First-principles data

tantalum hemicarbide (P-3m1, trigonal), O trapped at a vacancy of C, O in 6-fold Ta coordination; RPBE on rescaled r²SCAN geometries (remark: not checked against measurements); vacancy trapping energy of interstitial oxygen neglecting zero-point energy (positive when trapping is favorable) 2.37 eV; vacancy trap binding energy for the oxygen interstitial (attraction positive, r2SCAN ZPVE included) 2.42 eV